Simulation summary

| formula | symmetry | system | theory | volume [Å³ per atom] |
|---|---|---|---|---|
| HfTiNb2N4 | P2/m | - | MACE-MPA-0 (machine-learned potential) | 10.8 |
| AlB3N2As2 | #160 | - | GFN1-xTB (tight binding) | 11.0 |
| MgScAlO4 | R3m | -0.8% uniaxial strain along [11-20] | PBE | 11.1 |
| Mo4S2SeTe5 | Pm | - | rev-vdW-DF2 | 22.9 |